Compound; Space group; Case; Theory; Remark; Result; measured
MnAlGe (manganese aluminum germanide); -; (001)-cut slab, about 12 Å thick, with In for the outermost Al; DFT (PBE); -; "DOS within ~0.2 eV of E_F 0.488 states/eV per atom; spin polarisation of the electronic states near the Fermi level -16.01 %; maximum atom-resolved spin moment 1.847 Bohr magnetons"; -
(111)-oriented cuprite cuprous oxide surface; -; 12.2 Å film; hybrid DFT (HSE06); -; calculated bandgap 1.81 eV; bulk Cu2O (Pn-3m): band gap 2.0 eV (bulk)
Mo2W3Si10; #69; -; DFT (r2SCAN); -; formation enthalpy -0.37 eV/atom; -
GeSiO4; #13; neutral Si vacancy, 24-atom cell; PBE+D3; -; "net spin magnetisation per cell 4 Bohr magnetons; maximum atom-resolved spin moment 0.511 Bohr magnetons"; -
Zn3MgO4; #156; N atom occupying an O lattice site (site 1 of 4), 1 in 16; DFT (PBE); -; "a 3.288 Å; c 10.56 Å; average bond length at the dopant site (4 nearest neighbors) 1.987 Å; relative change in mean atomic volume 0.117 %"; -
In (indium); -; (111)-cut slab, about 9 Å thick, with Sb for the outermost In; DFT (r2SCAN); doubtful; work function 4.08 eV; -
NbS2 (niobium disulfide); #136; (101) slab, 8.7 Å film; DFT (PBE); doubtful: it includes the strain energy of another functional's geometry; γ_surf 0.29 J/m²; -
SnAg2BaSe4; #23; neutral Ag-on-Sn antisite, 32-atom cell; DFT (r2SCAN); doubtful: the moment doesn't fit the electron count, so bands are partly filled on this k-mesh; "net spin magnetisation per cell 0.523 Bohr magnetons; maximum atom-resolved spin moment 0.075 Bohr magnetons"; -
ScYN2; #123; -; DFT (PBE); -; mean atomic volume 13.2 Å3/atom; -
(11-20)-oriented AlIn4As2Sb3 surface; #160; 4.5 Å film; DFT (PBEsol); -; ionization potential 5.05 eV; -
InGaSeTe; P3m1; As substituting for Se (next to 3 In), 1 in 8; PBE+D3(BJ); doubtful: the moment doesn't fit the electron count, so bands are partly filled on this k-mesh; "net spin magnetisation per cell 0.685 Bohr magnetons; maximum atom-resolved spin moment 0.048 Bohr magnetons"; -
IrRh3As4I4; -; sheet; MACE-MPA-0 (machine-learned potential); doubtful: the cell and its end members may not have kept one structure; mixing enthalpy ΔH_mix with respect to RhAsI and IrAsI in the same 2D structure -2.915 meV per atom; -